Compound	Case	Method	Remark	Energy cost of straining the stress-free cell [meV per formula unit]	Average in-plane normal stress (positive in tension) [GPa]
rutile TiO2	coherently strained (100) film, biaxial ε∥ = +0.5%, C2 symmetry	DFT-PBEsol	not checked against measurements; its symmetry isn't settled	1.6	1.6